In the lab, unstrained InSb (cubic, F-43m) shows a band gap of 0.18 eV (300 K). Within AM05, wurtzite indium antimonide (+2% biaxial strain in the (10-10) plane) is found to have a theoretical band gap of 0.00 eV.

Within GW (G₀W₀@PBE), O1-NiO2 (P-3m1) (-0.75% biaxial strain in the (0001) plane) is found to have a theoretical band gap of 1.58 eV.

orthorhombic Ti2PbBaO6 (Pmm2, #25) (+2% uniaxial strain along [001]) was studied in HSE06 hybrid DFT, where its theoretical band gap equals 3.33 eV.

Within r2SCAN meta-GGA, orthorhombic PdPt5Ge2Si (Amm2, #38) (+3% uniaxial strain along [010]) is found to have a theoretical band gap of 0.00 eV.